Calculations on Cu3V5Nb2 (P4/mmm) with DFT (r2SCAN) yield a magnetic moment of 0.00 μ_B/atom.

With DFT (r2SCAN), we obtain for W4RbO12 (Im-3m) a magnetic moment of 0.00 μ_B/atom.

Calculations on Ca5SiAs2 (Pnma) (no spin) with DFT (r2SCAN) yield a cell volume per atom of 27.4 Å^3/atom.

With r2SCAN+rVV10, we obtain for VPt2O7 (Cc) (no spin) a cell volume per atom of 10.4 Å^3/atom.

Calculations on NaLiTe (P4/nmm) with DFT (r2SCAN) yield a relative energy of the MgAgAs-type (half-Heusler) polymorph of 58 meV/atom.

Calculations on VThO4 (I41/amd) with hybrid DFT (HSE06) yield a theoretical bandgap of 2.48 eV.

Calculations on ScLa2N3 (Pnma) with DFT (r2SCAN) yield a cell volume per atom of 16.0 Å^3/atom.

With DFT (r2SCAN), we obtain for Mn7W2N9 (C2) a G-modulus of 51 GPa and an elastic modulus of 135 GPa.

With DFT (r2SCAN), we obtain for MgMo2O7 (magnesium dimolybdate) (R-3) a theoretical bandgap of 4.33 eV.

With DFT (r2SCAN), we obtain for PdVSe4 (R-3m) a heat of formation of -0.54 eV atom⁻¹.

With hybrid DFT (HSE06), we obtain for RuNaO3 (Pnma) a theoretical bandgap of 1.36 eV.

With r2SCAN+U, we obtain for Zn2CoF6 (Cmmm) a maximum atomic magnetic moment μ_max of 2.64 μ_B, a magnetization of 0.00 T and a magnetic energy difference ΔE = E_other − EFM (lowest-energy other order) of -7 meV per magnetic atom.

With r2SCAN+U+rVV10, we obtain for TiCF7 (P21) a ρ_calc of 2.96 g/cm^3 and an energy relative to competing phases of 31 meV/atom.

With r2SCAN+rVV10, we obtain for SnPbSr (P2/m) a ρ_calc of 6.85 g/cm^3, an energy relative to competing phases of 42 meV/atom, an energy of cohesion of 3.39 eV atom⁻¹ and a density of states at the Fermi energy of 0.07 per eV per atom.

With DFT (r2SCAN), we obtain for the (010) face of BaTiS3 (barium titanium sulfide) (Cmc21) a surface energy of 0.30 J/m2.

With r2SCAN+D4, we obtain for WMoS8 (P-1) a bulk modulus B0 of 27 GPa.

With r2SCAN+rVV10, we obtain for GaBi2AgO5 (Pcca) a heat of formation of -1.25 eV atom⁻¹.

With r2SCAN+rVV10, we obtain for LaAl3Te6 (C2/c) a ρ_calc of 4.94 g/cm^3, an energy relative to competing phases of 10 meV/atom and an energy of cohesion of 3.90 eV atom⁻¹.

With r2SCAN+rVV10, we obtain for ScC3N5 (Imm2) a ρ_calc of 2.32 g/cm^3, an energy relative to competing phases of 244 meV/atom and an energy of cohesion of 6.02 eV atom⁻¹.

Calculations on Ru3MnZr8O2 (R-3m) with DFT (r2SCAN) yield a ρ_calc of 7.85 g/cm^3, an energy relative to competing phases of 53 meV/atom, an energy of cohesion of 6.37 eV atom⁻¹ and a density of states at the Fermi energy of 0.52 per eV per atom.

Calculations on CaFeO5As (P212121) with r2SCAN+U yield a spin-spiral energy gain over the lowest collinear state of 0.0 meV per magnetic atom, a fraction of the spin-twist energy cost canceled by competing exchange interactions of 5 %, a deviation from collinearity of the nearest mutually rotated spins in the spin spiral of 0.00 ° and a turn angle per unit length of the magnetic spiral of 0 ° per nm.

With r2SCAN+U, we obtain for TiCrCuO4 (P31m) (remark: the magnetic order is undecided) a magnetic moment of 0.05 μ_B/atom.

With DFT (r2SCAN), we obtain for Nb7Ge (Cmcm) a cell volume per atom of 17.9 Å^3/atom.

With DFT (r2SCAN), we obtain for IrRe (Pmma) a heat of formation of -0.32 eV atom⁻¹.

Calculations on CuCF6 (C2/m) with r2SCAN+rVV10 yield a magnetic moment of 0.00 μ_B/atom.

With DFT (r2SCAN), we obtain for Fe3TiAs4 (Pm) a bulk modulus B0 of 88 GPa.

Calculations on the (110) MoSi surface (P213) with DFT (r2SCAN) yield a surface energy of 2.26 J/m2.

Calculations on AuCrMg2 (P4/mmm) with DFT (r2SCAN) yield a ρ_calc of 6.96 g/cm^3, an energy relative to competing phases of 148 meV/atom, an energy of cohesion of 2.82 eV atom⁻¹ and a density of states at the Fermi energy of 0.35 per eV per atom.

Calculations on SnZn4Ge4As6Te (F-43m) with DFT (r2SCAN) yield a ρ_calc of 5.39 g/cm^3, an energy relative to competing phases of 46 meV/atom, an energy of cohesion of 2.96 eV atom⁻¹ and a density of states at the Fermi energy of 0.00 per eV per atom.

With hybrid DFT (HSE06), we obtain for Hg2SeS4 (C2) a theoretical bandgap of 2.29 eV.

With DFT (r2SCAN), we obtain for AlZn2Ni (P4mm) a magnetic moment of 0.00 μ_B/atom.

Calculations on Te4SO4 (P-1) (no spin) with r2SCAN+rVV10 yield a theoretical bandgap of 0.72 eV.